DFT results

SiH₃ on Si-terminated Mo₃Si(110) with 3.0 preadsorbed CO per nm², slab cell with a surface area of 1.35 nm² by rev-vdW-DF2 -> shortest bond from adsorbate Si to surface Si 2.49 Å, shortest bond from adsorbate Si to surface Mo 2.50 Å, shortest bond from adsorbate H to surface Mo 1.80 Å, longest Si-H bond length within the adsorbate 1.77 Å
SiClI on a ScSi(010) surface terminated by both Sc and Si atoms (indexed with c < a < b) by rev-vdW-DF2 -> shortest bond from adsorbate Si to surface Si 2.63 Å, shortest bond from adsorbate Si to surface Sc 2.74 Å, shortest bond from adsorbate I to surface Sc 3.02 Å, Cl-Si bond length within the adsorbate 2.18 Å, Si-I bond length within the adsorbate 2.85 Å
SiH₂Cl(ads) on Si-terminated t-WSi₂(112) (O precoverage = 12.9 nm⁻²), slab cell with a surface area of 1.24 nm² by rev-vdW-DF2 (remark: the surface itself rearranges; may include a further rebuilding of the surface) -> shortest bond from adsorbate Si to surface Si 2.42 Å, longest Si-H bond length within the adsorbate 1.57 Å, Si-Cl bond length within the adsorbate 2.06 Å
SiHI₂(ads) on Si-terminated t-MoSi₂(112) (F precoverage = 14.5 nm⁻²), slab cell with a surface area of 1.24 nm² by rev-vdW-DF2 (remark: the surface itself rearranges; the layer rearranges into a higher form than its reference, and a lower one may exist; an adsorbed state may be short-lived; the layer has a lower arrangement that the search missed; may include a further rebuilding of the surface) -> shortest bond from adsorbate Si to surface Si 2.44 Å, longest I-Si bond length within the adsorbate 2.50 Å, Si-H bond length within the adsorbate 1.48 Å